First-principles data

- MgCd (No. 221): r2SCAN (remark: without LO-TO splitting) top zone-centre optical mode 187 cm⁻¹
- La₂Y₂N₃F₃ (No. 6): r2SCAN formation energy from the elements -2.82 eV/atom
- Al₄TeSeS₂ (No. 156), at 6 GPa: LDA lowest zone-center optical phonon frequency (negative if imaginary) 42.16 cm⁻¹
- Mo₃Ag (No. 10), +1.5% uniaxial deformation along [100]: PET-MAD-S 1.6 (machine-learned potential) strain-induced change in total energy 1.818 meV/atom, σ_uniaxial (tensile > 0) 2.380 GPa